φ-AgIn2 (I4/mcm), neutral In vacancy, In-rich by r2SCAN meta-GGA -> formation energy 0.73 eV
Ca4Zr4Ge7BO28 (P1) by HSE06 hybrid DFT -> theoretical band gap 2.26 eV
SrPdCd2 (Cmcm) by r2SCAN meta-GGA -> volume 24.1 Å³/atom
wolframite-type MgWO4 by r2SCAN+rVV10 -> density 6.96 g/cm³, cohesive energy 6.30 eV/atom; vs experimental value: density = 6.89 g/cm³
V3GaN (Cmcm) by DFT (PBEsol) -> formation energy -0.79 eV/atom
NbV15P64 (C2) by r2SCAN meta-GGA (remark: the magnetic order is undecided) -> net magnetic moment 0.00 μB/atom
Bi2Se2S (R-3m) by HSE06 hybrid DFT -> theoretical band gap 0.66 eV
Cs3PdBr5 (P4/mbm) by r2SCAN+rVV10 -> net magnetic moment 0.00 μB/atom
KYSiS4 (P21), (001) slab by r2SCAN meta-GGA -> ionization energy 4.46 eV
YSi3 (I4/mmm), interstitial sulfur atom by r2SCAN meta-GGA (remark: with the framework broken) -> binding energy of one added S atom 0.00 eV
Mn3O2(BO3) (Pbam), (201) slab by r2SCAN+U (remark: with the H2O split) -> adsorption energy of H2O on a metal or metalloid ion -1.18 eV, adsorption energy of CO on a metal or metalloid ion less that of H2O 0.50 eV
In2SbTe (I41/amd) by r2SCAN+rVV10 (remark: 86% if the elements aren't told apart) -> share of the equilibrium shape on its main form of face 60 %
NaLuS2 (R-3m) by r2SCAN meta-GGA -> theoretical least direct gap 3.67 eV
Ni4SnGe3 (P21/m), (102) slab, spin-unpolarized by r2SCAN meta-GGA -> work function 4.75 eV
MgPd2In3 (Fd-3m), (110) slab by r2SCAN meta-GGA -> surface energy 0.78 J/m2
Ca2GaSbN4 (Pmn21) by HSE06 hybrid DFT -> theoretical band gap 2.16 eV